DFT results

a-HfO2 (6.7 OH/nm²), surface Hf atom (bonded to 6 O, and to N of the adsorbate; 1.4 Å below the adsorbate-free surface's top heavy atom) beside intact adsorbed Hf(NMe2)4, coverage 0.84 per nm² by HSE06 ΔSCF on r2SCAN+rVV10 geometries (remark: its lab check passed, but had no case like this; one small patch, and a learned potential made the glass; its calibration, in a metal, may not carry over; at best metastable, as a reacted form is lower; a bond of the surface opens; less sure for a transition metal in a compound) => Hf 4f7/2 binding energy (referenced to the vacuum level of the adsorbate-free surface, calibrated to one measured line) 21.14 eV